DFT results

OH-terminated amorphous HfO2 (6.7 OH nm⁻²), reaction O-H* + HfCp(NMe2)3 → O-Hf(C5H5)(NMe2)2* + HNMe2 (HfCp(NMe2)3 = (cyclopentadienyl)tris(dimethylamido)hafnium) at a full inhibitor layer of pivalic acid (bound by tBuCOOH + OH* → C5H9O2* + H2O; 3.3 per nm²), 1.19 nm² slab cell, gas phase at 10 Pa
functional: transition-state theory on r2SCAN+rVV10
remark: not checked against measurements; a surface atom is drawn up, over an unknown barrier; an unconfirmed saddle; one patch of a glass that a learned potential made; with estimated vibrations
log₁₀ of the net reaction rate per surface site (s⁻¹) at 150 °C, side reactions ignored: -31.8
log₁₀ of the net reaction rate per surface site (s⁻¹) at 250 °C, side reactions ignored: -27.1
log₁₀ of the net reaction rate per surface site (s⁻¹) at 350 °C, side reactions ignored: -23.9

clean (0001) surface of ruthenium, reaction Ta(NtBu)(NMe2)3 → Ta(NMe2)3* + NtBu* (Ta(NtBu)(NMe2)3 = (tert-butylimido)tris(dimethylamido)tantalum), 1.01 nm² slab cell, gas phase at 10 Pa
functional: transition-state theory on r2SCAN+rVV10
remark: this method missed its lab check on sticking probabilities; crowded by its periodic images; the product can fall back, so it assumes a further step that takes 1 s; with estimated vibrations
log₁₀ of the net reaction rate per surface site (s⁻¹) at 150 °C, side reactions ignored: -1.0
log₁₀ of the net reaction rate per surface site (s⁻¹) at 250 °C, side reactions ignored: -0.6
log₁₀ of the net reaction rate per surface site (s⁻¹) at 350 °C, side reactions ignored: -0.3
log₁₀ of the net reaction rate per surface site (s⁻¹) at 450 °C, side reactions ignored: -0.2

a-Si3N4 with an areal density of 4.3 per nm² for NH2 and 4.3 per nm² for NH, reaction Ru(PhEt)(Et-chd) → Ru(PhEt)* + Et-chd (Ru(PhEt)(Et-chd) = (1-ethyl-1,4-cyclohexadiene)(ethylbenzene)ruthenium), 1.16 nm² slab cell, gas phase at 10 Pa
functional: transition-state theory on rev-vdW-DF2//r2SCAN+rVV10
remark: this method missed its lab check on sticking probabilities; a lower path may exist; an approximate top, which may be no true saddle; crowded by its periodic images; its edge-sharing tetrahedra may be unusually reactive; one patch of a glass that a learned potential made; the slab has a lower form
log₁₀ of the net reaction rate per surface site (s⁻¹) at 150 °C, side reactions ignored: -18.1
log₁₀ of the net reaction rate per surface site (s⁻¹) at 250 °C, side reactions ignored: -14.4
log₁₀ of the net reaction rate per surface site (s⁻¹) at 350 °C, side reactions ignored: -12.0
log₁₀ of the net reaction rate per surface site (s⁻¹) at 450 °C, side reactions ignored: -10.2

OH-terminated amorphous TiO2 (4.1 OH nm⁻²), reaction O-H* + Hf(NMe2)4 → O-Hf(NMe2)3* + HNMe2 (Hf(NMe2)4 = tetrakis(dimethylamido)hafnium) at a full inhibitor layer of trimethoxy(propyl)silane (bound by Si(nPr)(OMe)3 + H* → SiC5H13O2* + CH4O; 2.0 per nm²), 1.46 nm² slab cell, gas phase at 10 Pa
functional: transition-state theory on HSE06-D3(BJ)//r2SCAN+rVV10
remark: not checked against measurements; from a constrained structure, not a true saddle; one patch of a glass that a learned potential made; other bonds change too; the top may be a constrained point on the way into the layer; with estimated vibrations
log₁₀ of the net reaction rate per surface site (s⁻¹) at 150 °C, side reactions ignored: -4.8
log₁₀ of the net reaction rate per surface site (s⁻¹) at 250 °C, side reactions ignored: -5.1
log₁₀ of the net reaction rate per surface site (s⁻¹) at 350 °C, side reactions ignored: -5.2

clean (110) surface of tungsten, reaction MoOCl4 → MoOCl3* + Cl* at a full inhibitor layer of trimethoxy(propyl)silane (bound by Si(nPr)(OMe)3 → SiC5H13O2* + CH2O* + ½ H2; 2.0 per nm²), 1.48 nm² slab cell, gas phase at 10 Pa
functional: transition-state theory on rev-vdW-DF2//r2SCAN+rVV10
remark: not checked against measurements; a product has no bond to the surface, and might desorb; each molecule is taken to wait as the bound ion; the adsorbed precursor is ionized, so this holds only at about one per cell; the inhibitors move aside, over an unknown barrier; the product can fall back, so it assumes a further step that takes 1 s; with estimated vibrations
log₁₀ of the net reaction rate per surface site (s⁻¹) at 250 °C, side reactions ignored: -1.6
log₁₀ of the net reaction rate per surface site (s⁻¹) at 400 °C, side reactions ignored: -1.5
log₁₀ of the net reaction rate per surface site (s⁻¹) at 550 °C, side reactions ignored: -1.5

SiO2(101) (α-cristobalite, 4.9 Si-H/nm²), reaction Si-H* + aniline → Si-NHPh* + H2, 1.63 nm² slab cell, gas phase at 10 Pa
functional: transition-state theory on HSE06-D3(BJ)//r2SCAN+rVV10
remark: r2SCAN+rVV10 missed its lab check on sticking probabilities
log₁₀ of the net reaction rate per surface site (s⁻¹) at 150 °C, side reactions ignored: -16.5
log₁₀ of the net reaction rate per surface site (s⁻¹) at 250 °C, side reactions ignored: -13.5
log₁₀ of the net reaction rate per surface site (s⁻¹) at 350 °C, side reactions ignored: -11.4
log₁₀ of the net reaction rate per surface site (s⁻¹) at 450 °C, side reactions ignored: -9.8

OH-terminated amorphous Al2O3 (7.2 OH nm⁻²), reaction OH* + EtOH → OEt* + H2O (EtOH = ethanol), 1.11 nm² slab cell, gas phase at 10 Pa
functional: transition-state theory on ωB97M-V//r2SCAN+rVV10
remark: r2SCAN+rVV10 missed its lab check on sticking probabilities; one patch of a glass that a learned potential made; the slab has a lower form
log₁₀ of the net reaction rate per surface site (s⁻¹) at 150 °C, side reactions ignored: 1.2
log₁₀ of the net reaction rate per surface site (s⁻¹) at 250 °C, side reactions ignored: 1.2
log₁₀ of the net reaction rate per surface site (s⁻¹) at 350 °C, side reactions ignored: 1.0
log₁₀ of the net reaction rate per surface site (s⁻¹) at 450 °C, side reactions ignored: 0.9

bare Cu(100), reaction MoOCl4 → MoOCl3* + Cl*, 1.01 nm² cell, gas at 10 Pa
functional: transition-state theory on rev-vdW-DF2//r2SCAN+rVV10
remark: this method missed its lab check on sticking probabilities; a structure isn't fully relaxed; an upper limit; no saddle was found
log₁₀ of the net reaction rate per surface site (s⁻¹) at 150 °C, side reactions ignored: 4.2
log₁₀ of the net reaction rate per surface site (s⁻¹) at 250 °C, side reactions ignored: 4.2
log₁₀ of the net reaction rate per surface site (s⁻¹) at 350 °C, side reactions ignored: 4.1
log₁₀ of the net reaction rate per surface site (s⁻¹) at 450 °C, side reactions ignored: 4.1

a-Ta2O5 (4.7 OH/nm²) after the reaction O-H* + Ru(tmm)(CO)3 → O-Ru(CO)3(tmm·H)*, reaction Ru(CO)3(tmm·H)* + H2 → Ru(CO)2(tmm·H)(H2)* + CO, 1.27 nm² slab cell, gas phase at 10 Pa
functional: transition-state theory on HSE06-D3(BJ)//r2SCAN+rVV10
remark: not checked against measurements; a lower path may exist; one patch of a glass that a learned potential made; the slab has a lower form; with estimated vibrations
log₁₀ of the net reaction rate per surface site (s⁻¹) at 150 °C, side reactions ignored: -7.3
log₁₀ of the net reaction rate per surface site (s⁻¹) at 250 °C, side reactions ignored: -5.2
log₁₀ of the net reaction rate per surface site (s⁻¹) at 350 °C, side reactions ignored: -3.7
log₁₀ of the net reaction rate per surface site (s⁻¹) at 450 °C, side reactions ignored: -2.7

clean TiN(100), reaction Ru(dmbd)(CO)3 → Ru(dmbd)(CO)2* + CO* (Ru(dmbd)(CO)3 = tricarbonyl(2,3-dimethylbutadiene)ruthenium) at a full inhibitor layer of acetylacetone (enol) (bound by Hacac → C5H7O2* + ½ H2; 3.4 per nm²), 1.78 nm² slab cell, gas phase at 10 Pa
functional: transition-state theory on r2SCAN+rVV10
remark: not checked against measurements; from a constrained structure, not a true saddle; its electronic state is in doubt; the final products' energy is unknown; with estimated vibrations
log₁₀ of the net reaction rate per surface site (s⁻¹) at 150 °C, side reactions ignored: -40.9
log₁₀ of the net reaction rate per surface site (s⁻¹) at 250 °C, side reactions ignored: -33.6
log₁₀ of the net reaction rate per surface site (s⁻¹) at 350 °C, side reactions ignored: -28.7

clean C54-TiSi2(001), reaction Hf(NMe2)4 → C8H23HfN4* + H* (by C-H scission; Hf(NMe2)4 = tetrakis(dimethylamido)hafnium) at a full inhibitor layer of butanal (bound by butanal → C4H7O* + H*; 3.8 per nm²), less one molecule per cell,, 1.57 nm² slab cell, gas phase at 10 Pa
functional: transition-state theory on rev-vdW-DF2//r2SCAN+rVV10
remark: not checked against measurements; a product has no bond to the surface, and might desorb; assumes that the H is carried off; the inhibitors move aside, over an unknown barrier; the slab has a lower form; with estimated vibrations
log₁₀ of the net reaction rate per surface site (s⁻¹) at 150 °C, side reactions ignored: -11.4
log₁₀ of the net reaction rate per surface site (s⁻¹) at 250 °C, side reactions ignored: -10.6
log₁₀ of the net reaction rate per surface site (s⁻¹) at 350 °C, side reactions ignored: -10.1

clean (110) surface of molybdenum, reaction C4H9S* → C4H8 + SH* at a full inhibitor layer of butanethiol (bound by BuSH → C4H9S* + ½ H2; 5.9 per nm²), lateral cell area: 1.54 nm²
functional: transition-state theory on r2SCAN+rVV10
remark: this method missed its lab check on layers' densities and losses; a higher saddle may lie on the way; the loss may only thin the layer; with estimated vibrations
log₁₀ of the net reaction rate per surface site (s⁻¹) at 150 °C, side reactions ignored: -9.2
log₁₀ of the net reaction rate per surface site (s⁻¹) at 250 °C, side reactions ignored: -4.9
log₁₀ of the net reaction rate per surface site (s⁻¹) at 350 °C, side reactions ignored: -2.0
log₁₀ of the net reaction rate per surface site (s⁻¹) at 450 °C, side reactions ignored: 0.1